* BF3 on Mo(110): r2SCAN+rVV10//rev-vdW-DF2 (remark: the same calculation in rev-vdW-DF2 missed its lab check) adsorption energy E_ads (negative = bound) -0.89 eV, formation energy referenced to gas-phase HF, BH3 and H2 -5.18 eV
* SiMe3(NHSiMe3) adsorbed on α-cristobalite SiO2(101) with 2.4 OSiMe3 and 2.4 OH per nm², coverage 0.61 per nm², intact: rev-vdW-DF2//r2SCAN+rVV10 (remark: not checked against measurements; one of several forms of this termination) adsorption energy (negative if bound) -0.47 eV
* H2S adsorbed on bare α-Al2O3(0001), coverage 0.73 per nm², intact: RPBE-D3//r2SCAN+rVV10 (remark: not checked against measurements; at best metastable, as a reacted form is lower in r2SCAN+rVV10) adsorption energy (negative if bound) -0.93 eV
* SiH(NMe2)3 adsorbed on Si(111), with one H on each top Si atom, undissociated, 0.87 molecules/nm²: rev-vdW-DF2//r2SCAN+rVV10 (remark: not checked against measurements) adsorption energy (negative if bound) -0.49 eV
* (benzene)(1,3-cyclohexadiene)ruthenium adsorbed on amorphous HfO2 with 6.7 OH per nm², undissociated, 0.84 molecules/nm²: r2SCAN+rVV10 (remark: not checked against measurements; one small patch, and a learned potential made the glass) adsorption energy (negative if bound) -1.24 eV